Within HSE06@PBE, zinc-blende beryllium selenide (F-43m) (ε_[110] = +2%, uniaxial) is found to have a theoretical energy gap of 3.31 eV. In the lab, unstrained BeSe (F-43m) shows a band gap of 4.2 eV.